We ran GGA-PBEsol on cubic Al6GaBP8 [F-43m] and found that its mass per unit volume is 2.650 g/cc, its mean NN distance is 2.251 Å, its unit-cell edge length a is 10.71 Å, its average bond length from Ga to its 4 closest atoms is 2.318 Å and its average bond length from B to its 4 closest atoms is 2.096 Å. We ran GGA-PBEsol on monoclinic ordered In0.5Ga0.5As0.75Sb0.125P0.125 [Pm] and found that its mass per unit volume is 5.383 g/cc, its mean NN distance is 2.507 Å, its unit-cell edge length a is 7.247 Å, its b lattice parameter is 4.168 Å, its c-axis length is 13.90 Å and its conventional-cell β is 100.0 deg. We ran GGA-PBEsol on tetragonal BaSr2Sc2S6 [I4mm] and found that its mass per unit volume is 3.532 g/cc, its mean NN distance is 2.586 Å, its unit-cell edge length a is 4.847 Å, its c-axis length is 23.81 Å, its average bond length from Ba to its 8 closest atoms is 3.353 Å and its average bond length from Sr to its 8 closest atoms is 3.195 Å. When orthorhombic ZnTa3Ga [Cmmm] is calculated with GGA-PBEsol, the mass per unit volume is 13.98 g/cc, the mean NN distance is 2.529 Å, the unit-cell edge length a is 9.621 Å, the b lattice parameter is 9.679 Å, the c-axis length is 3.458 Å and the mean nearest-neighbor distance d_NN(Zn) is 2.366 Å. We ran GGA-PBEsol on TaNb2VO8 [C222] and found that its mass per unit volume is 6.278 g/cc, its mean NN distance is 1.978 Å, its unit-cell edge length a is 5.646 Å, its b lattice parameter is 9.036 Å, its c-axis length is 5.658 Å and its average bond length from Nb to its 6 closest atoms is 2.020 Å. We ran GGA-PBEsol on Ga3AsSbP [Cm] and found that its mass per unit volume is 5.140 g/cc, its mean NN distance is 2.421 Å, its unit-cell edge length a is 20.97 Å, its b lattice parameter is 4.043 Å, its c-axis length is 6.659 Å and its conventional-cell β is 90.01 deg. We ran GGA-PBEsol on tetragonal ordered Al0.5In0.5N [P4/mmm] and found that its mass per unit volume is 6.597 g/cc, its mean NN distance is 2.202 Å, its average bond length from Al to its 6 closest atoms is 2.203 Å and its average bond length from In to its 6 closest atoms is 2.203 Å. When trigonal HfZr2W3N6 [P3] is calculated with r²SCAN, the mass per unit volume is 11.82 g/cc, the mean NN distance is 2.098 Å, the unit-cell edge length a is 5.257 Å, the c-axis length is 5.849 Å, the average bond length from Hf to its 3 closest atoms is 2.200 Å and the average bond length from Zr to its 3 closest atoms is 2.176 Å.